reactant complex of the gas-phase protolysis Pt(CH3)(NH2)2Cp + NH3 → Pt(NH2)3Cp + CH4, spin multiplicity 1 | r2SCAN-D4//ωB97X-D3(BJ) (remark: not checked against measurements) | ΔH(298 K) relative to separated reactants -48.3 kJ/mol
beta-SiC, tungsten replacing silicon, charge q = 0, 2S = 2, n_def = 1×10²⁰ cm⁻³ | r2SCAN + T-matrix and Boltzmann transport (remark: this method missed its lab check; leaves out scattering by the defect's spin or reorientation) | relative reduction in κph (300 K) 65 % | thermal resistivity increment ΔW (300 K) 3.6 m K/kW
I/Si(100)-(2×1) with I-Si-Si-I dimers, etch step (*Si)2(*SiI)SiI + H2O(g) + H2O(g) → (*Si)2(*SiI)Si(OH) + HI(g) + H2O(g) (H2O replacing I, with a second H2O as the proton's relay), simulation box with 1.18 nm² in-plane area | transition-state theory on HSE06-D3(BJ)//r2SCAN+rVV10 with a ωB97M-V cluster correction (remark: r2SCAN+rVV10 missed its lab check on barriers; a higher saddle may lie on the way; includes the strain of a crowded layer) | log₁₀ of the surface reaction rate constant k (s⁻¹) from the adsorbed state at 25 °C -10.5 | log₁₀ of the surface reaction rate constant k (s⁻¹) from the adsorbed state at 250 °C -2.7 | log₁₀ of the surface reaction rate constant k (s⁻¹) from the adsorbed state at 600 °C 1.4
H3PO4-assisted Si(NH2)3-N(SiH3)2 + H2O reaction (aqueous Si–N cleavage, silicon nitride cluster model), 3 additional explicit waters, etchant concentration 1 mol/L, associative mechanism, alternative to the lowest-energy path located | LC-ωPBE-D3(BJ)/SMD//B3LYP-D4 (remark: this method missed its lab check; ωB97M-V's Si-N barriers are far below those from measured etch rates) | Δ‡G at 25 °C (greatest increase from the reactants or any preceding local minimum) 63.0 kJ/mol
amorphous oxide with a metal composition of In:Ga:Zn = 1:3:6, O atom (bonded to 1 In, 1 Ga and 2 Zn; 3.52 Å from the defect) at interstitial H (charge -1; as a hydroxyl; nearest metals Ga at 2.3 Å, Zn at 2.3 Å, Zn at 2.6 Å, Zn at 2.7 Å and Zn at 2.8 Å) | DFT (r2SCAN) (remark: not checked against measurements; a learned potential made the glass; metals trap two of the electrons, and in HSE06 such forms are almost never as stable as charge +1; without the cell's charged background, about 0.2 eV higher per unit of positive charge; with the core hole its sign may differ) | initial-state O 1s core-level binding energy shift relative to the O average in the defect-free film 0.91 eV | defect-induced initial-state shift in the O 1s binding energy of the same atom 0.23 eV
α-Al2O3 [R-3c], osmium replacing aluminum, charge 0, spin 1/2, about C3 symmetry, nucleus: O with 4 Al at 1.84 to 1.99 Å, 4.39 Å from the atom with the most spin, mean of 3 alike | hybrid DFT (HSE06) | ¹⁷O Fermi contact term -1.43 MHz | ¹⁷O dipolar hyperfine coupling T (A∥ = a_iso + 2T) -0.35 MHz | CQ(¹⁷O) 2.22 MHz | ηQ 0.29 | ∫(ρ↑ − ρ↓) dV over the atom's Voronoi cell 0.001 electrons | p-projected spin magnetization within the atom's PAW sphere 0.001 electrons
non-crystalline HfO2 carrying 6.7 fluorine atoms per nm² of surface, surface Hf atom (bonded to 5 O and F, and to C of the adsorbate; 3.3 Å below the adsorbate-free surface's top heavy atom) beside intact adsorbed AlEt3, 0.84 nm⁻² coverage | r2SCAN+rVV10 (remark: one small patch, and a learned potential made the glass; the surface is metastable, as it has a lower form) | min. Hf-O bond distance 2.00 Å | maximum bond distance r_max(Hf–O) 2.63 Å | bonded Hf–F distance 2.12 Å | distance from surface Hf to the bonded C atom of the adsorbate 2.68 Å
indium at the coincidence-lattice interface of rhodium (111) with the aluminum-terminated (0001) face of α-phase Al2O3, substitutional solute on the Rh sublattice at 3.2 Å from the interfacial plane, 0.75 nm² per solute, 3:1 supercell matching, rotation 30°, in-plane strain in Al2O3 of -2.2% and -2.2% | DFT (r2SCAN) (remark: not checked against measurements; an idealized interface, with no sites tried inside the Al2O3; the cell's two interfaces act on each other across the thin layer; a lower structure may exist; a lower, rearranged form isn't counted; the host has moments that may be an artifact) | solute binding energy relative to a substitutional site in bulk Rh, negative if bound -0.19 eV
amorphous Si2N2O with 1.7 NH2, 3.4 OH and 3.4 NH per nm², after adsorbing 3.4 HCl per nm², removal of one surface atom as H2O(g), periodic surface cell, 1.18 nm² in area | rev-vdW-DF2//r2SCAN+rVV10 (remark: not checked against measurements; a rebuilt layer, which a real surface needn't reach; an upper bound; one patch of a glass that a learned potential made; the starting surface has a lower form) | energy of removal at the most favourable site found, using surface ligands where any are needed 1.34 eV
the reaction Ru(CH3)Cp(CO)2* → Ru(cyclo[CCHCHCHCH])(CH3)(CO)2* + H* on Ru(0001) precovered with 10.1 O per nm², 1.59 nm² cell | harmonic transition-state theory on rev-vdW-DF2 (remark: this method missed its lab check on clean surfaces' barriers; may be too fast, as any rise to the separated fragments isn't counted) | log10 k_fwd (s⁻¹) at 200 °C 2.8 | log10 k_fwd (s⁻¹) at 300 °C 5.0 | log10 k_fwd (s⁻¹) at 400 °C 6.6
amorphous Ga2O3 (a-Ga2O3), Ga atom (with a share of the trapped electrons; neighbours O at 1.87, 1.96 and 1.98 Å; nearest metal Ga at 2.68 Å; 1.61 Å from the defect) at an O vacancy (charge 0; the missing O was bonded to 3 Ga; nearest metals Ga at 1.6 Å, Ga at 1.8 Å, Ga at 2.1 Å, Ga at 3.1 Å and Ga at 3.3 Å) | DFT (r2SCAN) (remark: such values missed their lab check; a learned potential made the glass) | NQCC C_Q for Ga-71 -20.5 MHz | asymmetry parameter η of the electric field gradient tensor 0.57
α-cristobalite SiO2(101) surface with 4.9 single silanol groups per nm², band of the Hf-O stretch of OH bonded to Hf (mixed with the bend of OH bonded to Hf; one mode per cell) at the reacting site before the step O-HfCl(OH)2* + H2O → O-Hf(OH)3* + HCl (earlier: HfCl4 binds at O-H and loses Cl as HCl, then H2O replaces the grafted group's Cl with OH, releasing HCl (twice)), computational cell 1.6 nm² in area | rev-vdW-DF2 (remark: not checked against measurements) | IR intensity per cell with the field normal to the surface 3.0 km/mol